Calculations on N$_{6}$Zn in #14 (+1.5% uniaxial strain parallel to [010]) with PET-OMAD-S+D3(BJ) (machine-learned potential) yield a softest optical mode frequency at q = 0 (negative if unstable) of 29.09 cm-1.